RPBE-D3//r²SCAN+rVV10 predicts that 1,3-diisopropyltriazene adsorbed on α-cristobalite SiO2(101) with 4.9 single silanols per nm² (not dissociated, surface concentration 0.61E14 cm-2) (remark: the same calculation in r2SCAN+rVV10 missed its lab check) has an adsorption energy (negative if bound) of -0.97 eV.